DFT results

| Formula | Theory | Barrier height for holes going from the film to the substrate [eV] | Barrier height for electrons going from the substrate to the film [eV] |
|---|---|---|---|
| R-3m La2GeI2(0001) on Pmn21 Ag3PS4(010) | r2SCAN+rVV10 with HSE06 band edges | 0.952 | -0.708 |